DFT results

Within transition-state theory on optB88-vdW//r2SCAN+rVV10, the reaction Ru(tmm)(CO)3 → Ru(tmm)(CO)2* + CO* (Ru(tmm)(CO)3 = tricarbonyl(trimethylenemethane)ruthenium) at a full inhibitor layer of pentanenitrile (bound by BuCN → C5H8N* + ½ H2; 2.8 per nm²) on bare (100) face of TiN (1.78 nm² supercell, gas pressure 10 Pa) (remark: not checked against measurements; from a constrained structure, not a true saddle; its electronic state is in doubt; the product can fall back, so it assumes a further step that takes 1 s; with estimated vibrations) is found to have a base-10 logarithm of the per-site net rate in s⁻¹ at 150 °C, assuming no competing reactions of -9.1, a base-10 logarithm of the per-site net rate in s⁻¹ at 250 °C, assuming no competing reactions of -9.9 and a base-10 logarithm of the per-site net rate in s⁻¹ at 350 °C, assuming no competing reactions of -10.5.
Within transition-state theory on optB88-vdW//r2SCAN+rVV10, H2 adsorbed on β-Si3N4(0001) with 6.0 OH and 6.0 NH per nm², carrying the product of O-H* + RuCp2 → O-Ru(C5H5)* + CpH (simulation cell cross-section 1.50 nm²) (remark: not checked against measurements; the slab has a lower form) is found to have an Arrhenius activation energy for molecular desorption (250 °C) of 0.35 eV, a log10 of the rate coefficient for molecular desorption in s⁻¹ at 150 °C of 11.1, a log10 of the rate coefficient for molecular desorption in s⁻¹ at 250 °C of 11.9, a log10 of the rate coefficient for molecular desorption in s⁻¹ at 350 °C of 12.4 and a log10 of the rate coefficient for molecular desorption in s⁻¹ at 450 °C of 12.8.
Within transition-state theory on HSE06-D3(BJ)//r2SCAN+rVV10, GaCl3 adsorbed on a full inhibitor layer of (dimethylamino)trimethylsilane (bound by SiMe3(NMe2) + H* → SiC3H9* + C2H7N; 2.8 per nm²) on OH-terminated amorphous SiO2 (4.1 OH nm⁻²) (simulation cell cross-section 1.45 nm²) (remark: not checked against measurements; one patch of a glass that a learned potential made; the slab has a lower form; with estimated vibrations) is found to have an Arrhenius activation energy for molecular desorption (250 °C) of 0.78 eV, a log10 of the rate coefficient for molecular desorption in s⁻¹ at 150 °C of 8.8, a log10 of the rate coefficient for molecular desorption in s⁻¹ at 250 °C of 10.6 and a log10 of the rate coefficient for molecular desorption in s⁻¹ at 350 °C of 11.8.
Within r2SCAN+rVV10, the reaction TiBr4 → TiBr3* + Br* at a full inhibitor layer of (dimethylamino)trimethylsilane (bound by SiMe3(NMe2) → SiC5H14N* + ½ H2; 1.9 per nm²), less one molecule per cell, on clean Ru(0001) surface (simulation cell cross-section 1.57 nm²) (remark: an unconfirmed saddle; the inhibitors move aside, over an unknown barrier) is found to have a reacting Ti–Br bond distance at the saddle point of 3.27 angstrom, a reacting Ti–Ru bond distance at the saddle point of 2.21 angstrom and a reacting Br–Ru bond distance at the saddle point of 2.62 angstrom.
Tris(methylcyclopentadienyl)yttrium adsorbed on a full inhibitor layer of (dimethylamino)trimethylsilane (bound by SiMe3(NMe2) → SiC5H14N* + ½ H2; 2.0 per nm²) on bare W(110) (1.48 nm² cell, gas at 10 Pa) was studied in transition-state theory on r2SCAN+rVV10 (remark: not checked against measurements; with estimated vibrations), where its lg θ_eq for molecular adsorption at 250 °C, with no reactions considered equals -6.6.
(cyclopentadienyl)trimethoxohafnium adsorbed on a full inhibitor layer of aniline (bound by aniline + OH* → C6H6N* + H2O; 4.2 per nm²), less one molecule per cell, on OH-terminated amorphous HfO2 (6.7 OH nm⁻²) (simulation cell cross-section 1.19 nm²) was studied in optB88-vdW//r2SCAN+rVV10 (remark: not checked against measurements; it binds more strongly between the inhibitors; one patch of a glass that a learned potential made), where its energy change on adsorption of the intact molecule (negative if bound) equals -1.21 eV.
Within transition-state theory on rev-vdW-DF2//r2SCAN+rVV10, the reaction Hf(NMe2)4 → HfC6H18N3* + C2H6N* (Hf(NMe2)4 = tetrakis(dimethylamido)hafnium) at a full inhibitor layer of butanethiol (bound by BuSH → C4H9S* + ½ H2; 5.0 per nm²), less one molecule per cell, on 0.50 ML O/Mo(110) in the (2×1) phase (3-fold hollow sites) (1.82 nm² supercell, gas pressure 10 Pa) (remark: not checked against measurements; from a constrained structure, not a true saddle; the final products' energy is unknown; the inhibitors move aside, over an unknown barrier; the reference layer relaxed to a lower form; with estimated vibrations) is found to have a base-10 logarithm of the per-site net rate in s⁻¹ at 150 °C, assuming no competing reactions of -40.9, a base-10 logarithm of the per-site net rate in s⁻¹ at 250 °C, assuming no competing reactions of -34.5 and a base-10 logarithm of the per-site net rate in s⁻¹ at 350 °C, assuming no competing reactions of -30.1.
Within optB88-vdW//r2SCAN+rVV10, the reaction RuCpEt(CO)2 → Ru(C5H5)Et(CO)* + CO* (RuCpEt(CO)2 = dicarbonyl(cyclopentadienyl)(ethyl)ruthenium) at a full inhibitor layer of butanethiol (bound by BuSH → C4H9S* + ½ H2; 6.1 per nm²) on clean Cu(111) surface (simulation cell cross-section 1.48 nm²) (remark: not checked against measurements; a surface atom is drawn up, over an unknown barrier; from a constrained structure, not a true saddle; its electronic state is in doubt) is found to have a transition-state energy relative to the separated reactants of 3.10 eV, an activation energy E_a referenced to the adsorbed state of 3.65 eV and a ΔE‡ shift of the TS level by the inhibitor (inhibited − uninhibited, best site on each) of 3.33 eV.